Computed values

We ran PBEsol on migration of the silver interstitial in cubic yttrium(III) oxide (path: the lowest for long-range travel, charge +1) (remark: not checked against measurements) and found that its migration barrier is 0.50 eV.

When diffusion of boron-site magnesium via boron vacancies in zinc-blende boron nitride (path: the lowest for long-range travel, charge -4) is calculated with PBEsol (remark: the pair may not be bound; not checked against measurements), the migration barrier is 2.97 eV, the migration volume (positive if pressure raises the barrier) is 0.5 Å^3, the strain derivative of the migration barrier for biaxial strain in the (001) plane (tensile positive), minimum over orientations is -137 meV/%, the dE_m/dε for in-plane biaxial strain, (001) plane (ε > 0 in tension, max. over orientations) is 169 meV/%, the min. dE_m/dε over orientations (uniaxial stress ∥ [110], tensile ε > 0) is -120 meV/% and the maximum strain derivative of the migration barrier over orientations, uniaxial stress along [110] (tensile strain positive) is 100 meV/%.

When Mg migration by the interstitial mechanism in TaC in Fm-3m is calculated with PBEsol on r2SCAN geometries (remark: not checked against measurements), the activation energy for migration in three dimensions is 1.68 eV and the highest saddle-point energy along the Mg diffusion path relative to bulk Mg is 11.64 eV.

When migration of the tantalum interstitial in trimolybdenum silicide (Mo3Si) in No. 223 is calculated with r²SCAN (remark: not checked against measurements), the activation energy for migration in three dimensions is 2.11 eV, the highest saddle-point energy along the Ta diffusion path relative to bulk Ta is 9.40 eV, the relative energy of the true interstitial configuration, referenced to the most stable configuration with the atom on a host site is 1.56 eV and the Em for the direct interstitial mechanism, solute never residing on a host site is 0.94 eV.

When vacancy-assisted gold migration in ruthenium monosilicide (RuSi) in No. 221 (substituting for Ru, as a complex with a vacant Ru site) is calculated with PBEsol on r2SCAN geometries (remark: not checked against measurements; an upper bound; activation energies built on it missed their lab check), the activation energy for migration in three dimensions is 3.91 eV and the energy of the highest solute–vacancy exchange transition state above the lowest-energy solute–vacancy pair is 2.13 eV.

We ran r²SCAN on In migration by the vacancy mechanism in ZrC in Fm-3m (on Zr's site, paired with a vacancy of Zr) (remark: not checked against measurements; a lower path may be missing; activation energies built on it missed their lab check) and found that its activation energy for migration in three dimensions is 5.10 eV and its energy of the highest solute–vacancy exchange transition state above the lowest-energy solute–vacancy pair is 4.70 eV.

We ran r²SCAN on diffusion of the pair of substitutional W and a vacancy on Ti sites along the (011) twin boundary in C54 TiSi2 (a < b < c) (remark: not checked against measurements) and found that its migration energy barrier in the [100] direction is 4.70 eV, its migration energy barrier in the [01-1] direction is 4.53 eV, its migration barrier along the easiest direction, referenced to bulk is -1.07 eV and its migration barrier in the easiest direction minus the bulk's, plus the segregation energy is -1.46 eV.

When vacancy-assisted rhenium migration in Al3Ni2 in No. 164 (substituting for Ni, as a complex with a vacant Ni site) is calculated with optB86b-vdW on r2SCAN geometries (remark: not checked against measurements; activation energies built on it missed their lab check), the migration barrier within the (001) plane is 2.47 eV, the Em (3D), upper bound is 2.54 eV and the energy of the highest solute–vacancy exchange transition state above the lowest-energy solute–vacancy pair is 2.47 eV.

When Σ3 (111)[1-10] symmetric tilt grain-boundary diffusion of interstitial B in CsCl-type RuAl is calculated with r²SCAN (remark: not checked against measurements; some host atoms leave their sites in the lowest form), the migration energy barrier in the [1-10] direction is 0.91 eV, the migration energy barrier in the [11-2] direction is 0.91 eV, the migration barrier along the easiest direction, referenced to bulk is -0.47 eV and the migration barrier in the easiest direction minus the bulk's, plus the segregation energy is -0.59 eV.

When vacancy-assisted zinc migration in nickel disilicide (NiSi2) in No. 225 (substituting for Si, as a complex with a vacant Si site) is calculated with optB86b-vdW on r2SCAN geometries (remark: not checked against measurements; an upper bound; activation energies built on it missed their lab check), the activation energy for migration in three dimensions is 1.22 eV and the energy of the highest solute–vacancy exchange transition state above the lowest-energy solute–vacancy pair is 0.85 eV.

We ran DD-PBE0 on diffusion of the Ge interstitial or interstitialcy along the Σ13 (510)[001] symmetric tilt grain boundary in diamond-cubic Si (charge state of the defect: 0) (remark: not checked against measurements) and found that its migration energy barrier in the [001] direction is 0.81 eV, its migration energy barrier in the [1-50] direction is 1.04 eV, its migration barrier along the easiest direction, referenced to bulk is 0.26 eV and its migration barrier in the easiest direction minus the bulk's, plus the segregation energy is -1.44 eV.

When Au migration by the vacancy mechanism in RhSi in Pnma (on Si's site, paired with a vacancy of Si, axes b < a < c) is calculated with PBEsol on r2SCAN geometries (remark: not checked against measurements; activation energies built on it missed their lab check), the diffusion barrier along [010] is 0.82 eV, the Em (3D), upper bound is 2.19 eV and the energy of the highest solute–vacancy exchange transition state above the lowest-energy solute–vacancy pair is 0.23 eV.

When vacancy-assisted beryllium migration in AlSc in No. 221 (substituting for Al, as a complex with a vacant Al site) is calculated with RPBE on r2SCAN geometries (remark: not checked against measurements; the whole cell distorts, so it may depend on the cell's size; an upper bound; activation energies built on it missed their lab check), the activation energy for migration in three dimensions is 2.42 eV and the energy of the highest solute–vacancy exchange transition state above the lowest-energy solute–vacancy pair is 2.26 eV.

We ran RPBE on r2SCAN geometries on vacancy-assisted potassium migration in tantalum mononitride (TaN) in No. 187 (substituting for Ta, as a complex with a vacant Ta site) (remark: not checked against measurements; a structure wasn't relaxed in its final electronic state; activation energies built on it missed their lab check) and found that its migration barrier within the (001) plane is 3.78 eV, its Em (3D), upper bound is 4.04 eV and its energy of the highest solute–vacancy exchange transition state above the lowest-energy solute–vacancy pair is 0.28 eV.

We ran PBEsol on migration of the helium interstitial in anatase (titania) (path: the lowest for long-range travel, charge 0) (remark: not checked against measurements) and found that its migration barrier is 0.20 eV, its migration volume (positive if pressure raises the barrier) is 1.5 Å^3, its dE_m/dε for in-plane biaxial strain, (001) plane (ε > 0 in tension) is 25 meV/%, its min. dE_m/dε over orientations (uniaxial stress ∥ [100], tensile ε > 0) is -9 meV/% and its maximum strain derivative of the migration barrier over orientations, uniaxial stress along [100] (tensile strain positive) is 30 meV/%.

When diffusion of the pair of substitutional Cu and a vacancy on Ni sites in bulk CsCl-type NiAl is calculated with RPBE (remark: not checked against measurements), the migration energy is 2.41 eV.